DFT results

orthorhombic Pr$_{6}$N$_{3}$S$_{4}$Br(101) surface [Pnma], terminated by Pr over Pr$_{2}$NS$_{2}$Br by r²SCAN (remark: 4f levels left out) -> direction-averaged surface stress (tensile positive) 0.6 N/m
monoclinic PtGeSeS$_{2}$(100) surface [C2/m], terminated by S over PtS by r2SCAN+rVV10 -> direction-averaged surface stress (tensile positive) 0.1 N/m